Computed values

According to DFT-r2SCAN, the N2NaSb(101) surface (space group I-42d) has a specific surface energy of 1.49 J m⁻².